compound; symmetry; case; theory; result
BeCd4SeTe4; I-4m2, #119; -; GGA-PBEsol; bulk elastic modulus 46 GPa
Cd5ZnS2Te4; P3m1, #156; -; GGA-PBEsol; ΔH_f -0.4 eV atom⁻¹
H2Mg2O3; P-3m1, #164; -; HSE06+D3(BJ); mean atomic volume 8 A^3/atom
SrCO3; R3m, #160; -1.5% biaxial strain parallel to (11-20); DD-r2SCANH; theoretical E_g^dir 8.537 eV